First-principles data

## a-InGaZnO (In:Ga:Zn = 1:2:1), O atom (bonded to 2 In and 2 Zn at 2.00 to 2.26 Å), pristine structure from quench run 7
LAK on r²SCAN geometries results
remark: such values missed their lab check; a learned potential made the glass
¹⁷O quadrupolar coupling constant C_Q: -2.38 MHz

## amorphous Ga-Zn-O with Ga:Zn = 1:2, O atom (bonded to 2 Ga and 1 Zn at 1.85 to 1.95 Å), pristine structure from quench run 7
r²SCAN with semicore states results
remark: such values missed their lab check; a learned potential made the glass
¹⁷O quadrupolar coupling constant C_Q: 6.03 MHz

## amorphous In-Ga oxide (In:Ga = 1:2), O atom (bonded to 1 In and 2 Ga; 1.56 Å from the defect) at interstitial H (charge -1; as a hydroxyl; nearest metals Ga at 2.4 Å, Ga at 2.5 Å, Ga at 2.6 Å, Ga at 2.6 Å and In at 2.8 Å)
HSE06 on r²SCAN geometries results
remark: such values missed their lab check; a learned potential made the glass; metals trap two of the electrons, and in HSE06 such forms are almost never as stable as charge +1; includes a lasting rearrangement of the glass
¹⁷O quadrupolar coupling constant C_Q: 4.53 MHz

## amorphous In-Zn oxide (In:Zn = 1:2), O atom (bonded to 1 In and 3 Zn; 2.78 Å from the defect) at an O vacancy holding two H (charge +2; as one H on metal and a hydroxyl; the missing O was bonded to 2 In and 2 Zn; nearest metals In at 2.1 Å, Zn at 2.1 Å, Zn at 2.4 Å, In at 2.8 Å and Zn at 3.0 Å)
HSE06 on r²SCAN geometries results
remark: such values missed their lab check; a learned potential made the glass
¹⁷O quadrupolar coupling constant C_Q: -1.28 MHz

## InGaZnO₄ in the amorphous phase, O atom (bonded to 2 In and 2 Zn; 3.44 Å from the defect) at interstitial H (charge +1; as a hydroxyl; nearest metals Zn at 2.6 Å, In at 2.6 Å, Ga at 2.6 Å, In at 2.7 Å and Zn at 2.8 Å)
LAK on r²SCAN geometries results
remark: such values missed their lab check; a learned potential made the glass; includes a lasting rearrangement of the glass; the sign means little, as η is near 1
¹⁷O quadrupolar coupling constant C_Q: -3.23 MHz

## a-InGaZnO (In:Ga:Zn = 3:2:1), O atom (neighbours Zn at 1.98 Å (which has 4 O), In at 2.11 Å (5 O), In at 2.24 Å (5 O), In at 2.26 Å (5 O); 2.55 Å from the defect) at an O vacancy holding one H (charge -1; as H on metal; the missing O was bonded to 1 In, 1 Ga and 2 Zn; nearest metals Ga at 1.8 Å, Zn at 2.1 Å, In at 2.4 Å, Zn at 2.7 Å and Ga at 3.2 Å)
r2SCAN results
remark: such values missed their lab check; a learned potential made the glass; it may ionize in a larger cell; metals trap two of the electrons, and in HSE06 such forms are almost never as stable as charge +1
¹⁷O quadrupolar coupling constant C_Q: -2.45 MHz
asymmetry parameter of the nuclear quadrupole interaction: 0.66

## amorphous In-Zn-O with In:Zn = 1:3, O atom (bonded to 3 In and 1 Zn at 2.05 to 2.23 Å), pristine structure from quench run 6
LAK on r²SCAN geometries results
remark: such values missed their lab check; a learned potential made the glass
¹⁷O quadrupolar coupling constant C_Q: 3.44 MHz

## a-InGaZnO (In:Ga:Zn = 2:1:3), O atom (bonded to 1 In and 2 Ga; 3.34 Å from the defect) at interstitial H (charge -1; as a hydroxyl; nearest metals Zn at 2.3 Å, Zn at 2.4 Å, Ga at 2.7 Å, Zn at 2.9 Å and Ga at 3.0 Å)
r2SCAN results
remark: such values missed their lab check; a learned potential made the glass; it may ionize in a larger cell; metals trap two of the electrons, and in HSE06 such forms are almost never as stable as charge +1
¹⁷O quadrupolar coupling constant C_Q: 5.32 MHz
asymmetry parameter of the nuclear quadrupole interaction: 0.06

## a-InGaZnO (In:Ga:Zn = 5:1:6), O atom (bonded to 2 In and 1 Ga at 1.84 to 2.21 Å), pristine structure from quench run 7
r²SCAN with semicore states results
remark: such values missed their lab check; a learned potential made the glass
¹⁷O quadrupolar coupling constant C_Q: -5.54 MHz

## amorphous In-Ga-Zn oxide (In:Ga:Zn = 2:1:1), O atom (bonded to 2 In and 2 Zn; 3.19 Å from the defect) at interstitial H (charge +1; as a hydroxyl; nearest metals Zn at 2.5 Å, In at 2.5 Å, Ga at 2.7 Å, In at 2.7 Å and In at 2.9 Å)
r2SCAN results
remark: such values missed their lab check; a learned potential made the glass; includes a lasting rearrangement of the glass
¹⁷O quadrupolar coupling constant C_Q: 2.32 MHz
asymmetry parameter of the nuclear quadrupole interaction: 0.73

## amorphous In-Ga-Zn oxide (In:Ga:Zn = 1:3:2), O atom (bonded to 2 Ga and 2 Zn; 2.53 Å from the defect) at an O vacancy with one H 2.6 Å away (charge -1; as H on metal; the missing O was bonded to 1 Ga and 3 Zn; the metals nearest to the vacant site are Ga at 1.5 Å, Zn at 1.7 Å, Zn at 1.8 Å, Zn at 3.0 Å and Ga at 3.3 Å)
r2SCAN results
remark: such values missed their lab check; a learned potential made the glass; metals trap two of the electrons, and in HSE06 such forms are almost never as stable as charge +1; the sign means little, as η is near 1
¹⁷O quadrupolar coupling constant C_Q: 1.65 MHz
asymmetry parameter of the nuclear quadrupole interaction: 0.91

## amorphous In-Ga-Zn oxide (In:Ga:Zn = 1:4:1), O atom (bonded to 3 Ga; 3.44 Å from the defect) at an O vacancy (charge 0; the missing O was bonded to 2 Ga; nearest metals Ga at 1.7 Å, Ga at 1.7 Å, Zn at 2.7 Å, Ga at 2.9 Å and Zn at 3.1 Å)
LAK on r²SCAN geometries results
remark: such values missed their lab check; a learned potential made the glass
¹⁷O quadrupolar coupling constant C_Q: 3.10 MHz

## amorphous In-Ga-Zn oxide (In:Ga:Zn = 1:1:4), O atom (bonded to 1 In, 1 Ga and 1 Zn at 1.82 to 2.10 Å), defect-free, quenched sample 6
r²SCAN with semicore states results
remark: such values missed their lab check; a learned potential made the glass
¹⁷O quadrupolar coupling constant C_Q: 5.64 MHz

## amorphous Ga-Zn-O with Ga:Zn = 2:1, O atom (bonded to 2 Ga and 2 Zn; 3.64 Å from the defect) at interstitial H (charge -1; as a hydroxyl; nearest metals Ga at 2.5 Å, Zn at 2.5 Å, Ga at 2.5 Å, Ga at 2.7 Å and Ga at 2.8 Å)
r2SCAN results
remark: such values missed their lab check; a learned potential made the glass; metals trap two of the electrons
¹⁷O quadrupolar coupling constant C_Q: 2.66 MHz
asymmetry parameter of the nuclear quadrupole interaction: 0.47

## amorphous In-Ga-O with In:Ga = 1:5, O atom (bonded to 1 In and 2 Ga; 2.97 Å from the defect) at interstitial H (charge -1; as H on metal; nearest metals Ga at 1.5 Å, In at 2.2 Å, Ga at 2.7 Å, Ga at 3.1 Å and Ga at 3.2 Å)
LAK on r²SCAN geometries results
remark: such values missed their lab check; a learned potential made the glass; usually not the lowest form at this charge
¹⁷O quadrupolar coupling constant C_Q: 4.59 MHz

## amorphous In-Ga-Zn oxide (In:Ga:Zn = 2:3:1), O atom (bonded to 1 In and 2 Ga; 2.84 Å from the defect) at an O vacancy holding one H (charge -1; as H on metal; the missing O was bonded to 1 In, 2 Ga and 1 Zn; nearest metals Ga at 1.6 Å, Ga at 1.8 Å, Zn at 2.5 Å, In at 2.8 Å and Ga at 3.3 Å)
HSE06 on r²SCAN geometries results
remark: such values missed their lab check; a learned potential made the glass; metals trap two of the electrons, and in HSE06 such forms are almost never as stable as charge +1
¹⁷O quadrupolar coupling constant C_Q: 5.18 MHz

## Ga₂O₃ in the amorphous phase, O atom (bonded to 3 Ga at 1.81 to 2.21 Å), pristine structure from quench run 7
r²SCAN with semicore states results
remark: such values missed their lab check; a learned potential made the glass
¹⁷O quadrupolar coupling constant C_Q: 4.25 MHz

## amorphous In-Ga-Zn oxide (In:Ga:Zn = 3:1:1), O atom (bonded to 2 In and 1 Ga; 2.64 Å from the defect) at an O vacancy with one H 2.9 Å away (charge -1; as H on metal; the missing O was bonded to 2 In, 1 Ga and 1 Zn; the metals nearest to the vacant site are Ga at 1.4 Å, In at 2.0 Å, In at 2.2 Å, Zn at 2.4 Å and Ga at 3.2 Å)
LAK on r²SCAN geometries results
remark: such values missed their lab check; a learned potential made the glass; the structure isn't a minimum in HSE06; it may ionize in a larger cell; metals trap two of the electrons, and in HSE06 such forms are almost never as stable as charge +1
¹⁷O quadrupolar coupling constant C_Q: 4.22 MHz

## a-InGaZnO (In:Ga:Zn = 2:1:2), O atom (bonded to 2 In, 1 Ga and 1 Zn; to 2 In and 1 Ga without the defect; 2.94 Å from the defect) at an O vacancy holding two H (charge 0; as two H on metals; the missing O was bonded to 1 In, 1 Ga and 1 Zn; nearest metals Ga at 1.7 Å, Zn at 2.1 Å, In at 2.2 Å, Zn at 3.4 Å and Ga at 3.5 Å)
HSE06 on r²SCAN geometries results
remark: such values missed their lab check; a learned potential made the glass
¹⁷O quadrupolar coupling constant C_Q: -3.17 MHz

## amorphous In-Zn-O with In:Zn = 1:1, O atom (bonded to 2 In and 2 Zn; 3.05 Å from the defect) at an O vacancy (charge 0; the missing O was bonded to 3 In and 1 Zn; nearest metals Zn at 1.6 Å, In at 2.0 Å, In at 2.0 Å, In at 2.9 Å and In at 3.1 Å)
HSE06 on r²SCAN geometries results
remark: such values missed their lab check; a learned potential made the glass
¹⁷O quadrupolar coupling constant C_Q: -3.26 MHz

## a-InGaZnO (In:Ga:Zn = 1:3:6), O atom (bonded to 4 Zn; 3.64 Å from the defect) at an O vacancy holding one H (charge +1; as H on metal; the missing O was bonded to 1 Ga and 3 Zn; nearest metals Zn at 1.6 Å, Ga at 2.3 Å, Zn at 2.5 Å, Ga at 3.0 Å and Zn at 3.2 Å)
HSE06 on r²SCAN geometries results
remark: such values missed their lab check; a learned potential made the glass
¹⁷O quadrupolar coupling constant C_Q: 1.99 MHz

## amorphous In-Zn oxide (In:Zn = 1:5), O atom (bonded to 1 In and 3 Zn; 3.61 Å from the defect) at interstitial H (charge -1; as a hydroxyl; nearest metals Zn at 2.4 Å, Zn at 2.4 Å, Zn at 2.7 Å, Zn at 2.7 Å and Zn at 3.0 Å)
r2SCAN results
remark: such values missed their lab check; a learned potential made the glass; it may ionize in a larger cell; metals trap two of the electrons, and in HSE06 such forms are almost never as stable as charge +1; includes a lasting rearrangement of the glass
¹⁷O quadrupolar coupling constant C_Q: 2.68 MHz
asymmetry parameter of the nuclear quadrupole interaction: 0.40

## a-InGaZnO (In:Ga:Zn = 1:1:2), O atom (bonded to 2 In and 2 Zn; 2.90 Å from the defect) at an O vacancy with one H 3.4 Å away (charge -1; as H on metal; the missing O was bonded to 1 Ga and 3 Zn; the metals nearest to the vacant site are Zn at 1.5 Å, Ga at 1.6 Å, Zn at 2.8 Å, Zn at 3.3 Å and Zn at 3.4 Å)
HSE06 on r²SCAN geometries results
remark: such values missed their lab check; a learned potential made the glass; metals trap two of the electrons, and in HSE06 such forms are almost never as stable as charge +1
¹⁷O quadrupolar coupling constant C_Q: 2.12 MHz

## amorphous In-Ga-Zn oxide (In:Ga:Zn = 4:1:1), O atom (bonded to 2 In, 1 Ga and 1 Zn at 1.86 to 2.39 Å), defect-free, quenched sample 7
r²SCAN with semicore states results
remark: such values missed their lab check; a learned potential made the glass
¹⁷O quadrupolar coupling constant C_Q: 3.52 MHz

## a-InGaZnO (In:Ga:Zn = 5:1:3), O atom (bonded to 2 In and 2 Zn at 2.03 to 2.32 Å), pristine structure from quench run 6
LAK on r²SCAN geometries results
remark: such values missed their lab check; a learned potential made the glass; the sign means little, as η is near 1
¹⁷O quadrupolar coupling constant C_Q: -2.15 MHz

## amorphous In-Ga-O with In:Ga = 1:1, O atom (bonded to 2 In and 1 Ga; 1.79 Å from the defect) at interstitial H (charge +1; as a hydroxyl; nearest metals Ga at 2.4 Å, Ga at 2.4 Å, In at 2.8 Å, In at 2.9 Å and Ga at 3.0 Å)
HSE06 on r²SCAN geometries results
remark: such values missed their lab check; a learned potential made the glass; includes a lasting rearrangement of the glass
¹⁷O quadrupolar coupling constant C_Q: 4.58 MHz

## amorphous Ga-Zn oxide (Ga:Zn = 1:5), O atom (bonded to 2 Ga and 1 Zn at 1.86 to 2.06 Å), defect-free, quenched sample 7
r²SCAN with semicore states results
remark: such values missed their lab check; a learned potential made the glass
¹⁷O quadrupolar coupling constant C_Q: 4.70 MHz

## amorphous In-Ga-O with In:Ga = 2:1, O atom (bonded to 2 In and 1 Ga; 3.36 Å from the defect) at an O vacancy with one H 4.1 Å away (charge -1; as H on metal; the missing O was bonded to 1 In and 2 Ga; the metals nearest to the vacant site are In at 1.6 Å, In at 1.6 Å, In at 2.9 Å, In at 3.2 Å and Ga at 3.5 Å)
r2SCAN results
remark: such values missed their lab check; a learned potential made the glass; metals trap two of the electrons, and in HSE06 such forms are almost never as stable as charge +1
¹⁷O quadrupolar coupling constant C_Q: 5.36 MHz
asymmetry parameter of the nuclear quadrupole interaction: 0.69

## amorphous In-Zn oxide (In:Zn = 2:1), O atom (bonded to 1 In and 3 Zn; 3.53 Å from the defect) at an O vacancy (charge +2; the missing O was bonded to 2 In and 1 Zn; nearest metals In at 2.4 Å, Zn at 2.6 Å, In at 2.8 Å, In at 3.0 Å and In at 3.1 Å)
r2SCAN results
remark: such values missed their lab check; a learned potential made the glass
¹⁷O quadrupolar coupling constant C_Q: -1.24 MHz
asymmetry parameter of the nuclear quadrupole interaction: 0.29

## amorphous In-Ga-Zn oxide (In:Ga:Zn = 10:1:1), O atom (neighbours In at 2.04 Å (which has 5 O), In at 2.07 Å (5 O), In at 2.15 Å (6 O); 2.74 Å from the defect) at an O vacancy holding one H (charge -1; as H on metal; the missing O was bonded to 3 In and 1 Zn; nearest metals In at 2.1 Å, In at 2.1 Å, Zn at 2.2 Å, In at 2.6 Å and Zn at 3.7 Å)
r2SCAN results
remark: such values missed their lab check; a learned potential made the glass; it may ionize in a larger cell; metals trap two of the electrons, and in HSE06 such forms are almost never as stable as charge +1; the sign means little, as η is near 1
¹⁷O quadrupolar coupling constant C_Q: 4.48 MHz
asymmetry parameter of the nuclear quadrupole interaction: 0.98